Simulation summary

We ran r²SCAN+rVV10 on the etch step (*O)3Si(CH3) + HF(g) + NH3(g) → (*O)2SiF(CH3) + *OH + NH3(g) (HF breaking the Si-O back bond, with NH3 as the proton's relay) on a-SiO2 with 4.1 Si-CH3 groups/nm² (at the Si atom initially coordinated to three O at 1.62, 1.64 and 1.67 Å and one C at 1.85 Å, breaking the 1.62 Å bond, 1.45 nm² supercell) (remark: this method missed its lab check on barriers; may include the release of crowding strain; one patch of a glass that a learned potential made; one site of one small amorphous model) and found that its energy barrier from the adsorbed reactants to the transition state is 0.58 eV, its relative TS energy (separated reactants = 0) is -0.55 eV and its ΔE‡_rev (adsorbed products → TS) is 0.21 eV.

When the reaction SiHCl3(g) → SiHCl2* + Cl* (dissociative adsorption) at the two atoms of the upper terrace's last dimer (bare Si and bare Si) on H-covered Si(001)-(2×1) with rebonded SB step edges, apart from the reacting sites (slab model with a 4.73 nm² lateral cell) is calculated with RPBE//r²SCAN+rVV10 (remark: r2SCAN+rVV10 missed its lab check on barriers; a bare dimer is flat rather than buckled in some state), the activation barrier from the adsorbed state is 0.17 eV, the saddle-point energy relative to the separated reactants is 0.43 eV, the energy barrier of the reverse step is 2.11 eV and the overall energy barrier (largest rise from any state to a later one) is 0.43 eV.